DFT results

crystal & system & theory & remark & E_ads = E(surface + reactant) − E(surface) − E(reactant) [eV] & relative energy of the product (separated reactants = 0) [eV] & energy of reaction from isolated reactants to product at the most favorable site sampled [eV] \\
\hline
hydroxylated α-quartz SiO2(0001) (9.7 geminal silanols/nm²) & etch step (*O)2Si(OH)2 + HCOOH(g) → (*O)Si(OCHO)(OH)2 + *OH (HCOOH breaking the Si-O back bond), 1.44 nm² supercell & RPBE//r2SCAN+rVV10 & not checked against measurements & -0.27 & 1.92 & 0.80 \\